Computed values

Si-O scission by HF with HOAc (aqueous, SiO2 modeled as the cluster Si(OH)3-OSiH3), reactants plus 3 explicit H2O, preformed etchant complex conc. 1 M, associative mechanism
functional: ωB97M-V/C-PCM//B3LYP-D4
remark: this method missed its lab check; a structure keeps a stray imaginary mode
G_rel of intermediate 2 (adduct, 25 °C, reference: reactants at infinite separation): 18.2 kJ mol⁻¹

the aqueous cleavage of the Si-N bond of Si(NH2)2F-NHSiH3 (a cluster model of silicon nitride) by acid hydrolysis with H3O⁺, 4 further explicit waters, etchant at 1 mol/L, associative path
functional: r2SCAN-D4/SMD//B3LYP-D4
remark: this method missed its lab check; a structure keeps a stray imaginary mode
G_rel of intermediate 2 (adduct, 25 °C, reference: reactants at infinite separation): -31.5 kJ mol⁻¹

the aqueous cleavage of the Si-O bond of Si(OH)3-OSi(OH)3 (a cluster model of SiO2) by water (helped by H3PO4), 3 further explicit waters, etchant at 1 mol/L, associative path
functional: PBE0-D3(BJ)/SMD//B3LYP-D4
remark: this method missed its lab check; a structure keeps a stray imaginary mode
G_rel of intermediate 2 (adduct, 25 °C, reference: reactants at infinite separation): 78.1 kJ mol⁻¹

the aqueous cleavage of the Ge-Ge bond of GeH(GeH3)F-GeH3 (a cluster model of germanium) by F⁻, 3 further explicit waters, etchant at 1 mol/L, associative path
functional: r2SCAN-D4/SMD//B3LYP-D4
remark: this method missed its lab check; a structure keeps a stray imaginary mode
Gibbs free energy of the second intermediate (bond cleaved, new group on the central atom) relative to the separated reactants at 25 °C: 115.8 kJ mol⁻¹

Si-F hydrolysis of Si(OSiH3)3-F (fluorinated SiO2 cluster model, aqueous, H3PO4-assisted), associative pathway, 3 additional explicit waters, etchant concentration 1 mol/L
functional: PBE0-D3(BJ)/SMD//B3LYP-D4
remark: this method missed its lab check; a structure keeps a stray imaginary mode
G_rel of intermediate 2 (adduct, 25 °C, reference: reactants at infinite separation): 60.6 kJ mol⁻¹